First-principles data

Q: What does r2SCAN give for an O atom (bonded to 2 In and 1 Ga; 2.99 Å from the defect) at interstitial H (charge -1; as a hydroxyl; nearest metals Zn at 2.3 Å, In at 2.6 Å, Zn at 2.9 Å, In at 2.9 Å and Ga at 2.9 Å) in amorphous InGaZnO4 of low density (5.53 g/cm³) (remark: such values missed their lab check; a learned potential made the glass; metals trap two of the electrons, and in HSE06 such forms are almost never as stable as charge +1)?
A: The oxygen-17 quadrupolar coupling C_Q is 5.06 MHz and the asymmetry parameter η of the electric field gradient tensor is 0.24.